Calculated properties

Compound  Case  Method  Remark  Final-state (screening) part of the Ga 2p3/2 shift (relative to the substrate's own line) [eV]
GaN(0001) with its top Ga layer fully capped by NH2 and NH3 in a 3:1 ratio  surface Ga atom (bonded to 4 N; 1.9 Å below the surface's top heavy atom; one of 12 alike)  r2SCAN ΔSCF on r2SCAN+rVV10 geometries  its lab check passed, but had no case like this; the slab has an unscreened polarization field  0.17